## hexagonal Lu2Ir3Al (#194)
r2SCAN results
calculated bandgap energy: 0.00 eV

## triclinic Li12Fe4NbO3(HPO4)3(PO4)4(OH) (#1)
r²SCAN+U results
atomic volume: 9.8 Å³ per atom

## monoclinic FeGe (#12), transition: Curie
r²SCAN linear response results
mean-field Curie temperature from linear-response theory: 1651 K
paramagnetic Curie temperature θ_p from linear-response theory: 1621 K
spin-wave bandwidth (linear response): 879 meV
lab value: FeGe (CoSn type (B35), P6/mmm): Curie-Weiss temperature 220 K

## monoclinic Bi10Mo3O24 (#5)
DD-r²SCANH with spin-orbit coupling results
DD-r²SCANH E_g(min. direct) − E_g(fundamental): 0.03 eV

## cubic Ni3RhSi8 (#221)
RPBE results
remark: on (111)
RPBE electric double-layer capacitance: 14.5 μF/cm²
RPBE potential of zero charge U_PZC: -0.07 V

## tetragonal NiRh2InB (#123)
r2SCAN results
calculated bandgap energy: 0.00 eV

## Sr3Al2O6 (R3c), (0001) surface
r2SCAN results
remark: perhaps lowered by a distortion
surface energy γ: 1.21 J/m²

## (110) orthorhombic La3GaO6 surface (#36)
r2SCAN results
non-dissociative H2 adsorption energy with the r2SCAN functional: -0.12 eV

## triclinic Ca2(Se2O5)(SeO3) (#2)
r²SCAN+rVV10 results
E_f: -1.81 eV per atom

## NiIn2Se4 (P-3m1)
r²SCAN+rVV10 results
magnetic moment per atom: 0.00 Bohr magnetons per atom

## (0001) rhombohedral Y7In8AlTe16 surface (#166)
r2SCAN results
surface energy γ: 0.16 J/m²

## tetragonal Cu2BeSiS4 (#121)
HSE06 results
calculated minimum vertical gap between the valence and conduction bands: 2.90 eV
mass density: 3.61 g/cm3
E_compound − E_competing phases: 39 meV/atom

## michenerite (BiPdTe)
r²SCAN+rVV10 results
atomic volume: 25.0 Å³ per atom

## scheelite SrWO4
DD-RSH-CAM with spin-orbit coupling results
calculated difference between the lowest direct and fundamental band gaps (E_dir − E_g) in DD-RSH-CAM: 0.00 eV

## (0001) trigonal ZnZrCl6 surface (#163)
the study of adsorption in HSE06 (starting from r²SCAN+rVV10's structures) results
HSE06 adsorption energy of CO: 0.01 eV

## rhombohedral Si19Te8 (#161)
HSE06 results
calculated bandgap energy: 1.41 eV

## trigonal HfZrO (#162)
r2SCAN results
compression modulus: 177 GPa

## (0001) trigonal Zn18NiW17N36 surface (#156), without spin polarization
r2SCAN results
surface energy γ: 1.61 J/m²

## Ta5GeSi2 (I4/mcm)
r2SCAN results
meta-GGA (r2SCAN) adsorption energy for *H: -1.27 eV

## (10-10) hexagonal Sc3Ni2Al4 surface (#174), without spin polarization
r2SCAN results
surface energy γ: 1.82 J/m²

## alpha-Sm2S3 (#62)
r2SCAN results
atomic volume: 23.0 Å³ per atom

## orthorhombic Sr3Ga2N4 (#52)
r²SCAN+rVV10 results
elastic shear modulus: 45 GPa
Young's modulus (Y): 117 GPa

## Cu2FeGeSe4 (I-42m), (102) surface, slab: large
RPBE results
ΔE_H (RPBE): 0.378 eV

## hexagonal Ag7Sn (#187)
r²SCAN+rVV10 results
E_f: 0.00 eV per atom

## Ca3Pd2P3 (Cmcm)
r2SCAN results
compression modulus: 73 GPa

## rhombohedral UTaC2 (#166)
r²SCAN+rVV10 results
atomic volume: 12.8 Å³ per atom

## (20-1) monoclinic TiTaMo surface (#12)
the study of adsorption in HSE06+D4 (starting from r²SCAN's structures) results
H adsorption energy (HSE06+D4): -1.25 eV
N adsorption energy (HSE06+D4): -3.33 eV
E_ads(H) − E_ads(N) (HSE06+D4): 2.08 eV

## Ag8Cd15PdAl8O32 (C2)
r2SCAN results
atomic volume: 14.2 Å³ per atom

## orthorhombic Mg2ZnO3 (#36)
HSE06 results
calculated bandgap energy: 4.30 eV

## ullmannite-type IrSbS
r²SCAN+rVV10 results
mass density: 10.37 g/cm3
atomisation energy per atom: 5.09 eV per atom
lab value: density 10.45 g/cm³ (pyrite type, 298 K, ordered, X-ray density)

## HoPd5Si (P4/mmm), (112) surface
r2SCAN results
surface energy γ: 1.63 J/m²

## (0001) hexagonal SmPdIn surface (#189)
the study of adsorption in HSE06 (starting from r²SCAN's structures) results
ΔE_S* (HSE06): -3.567 eV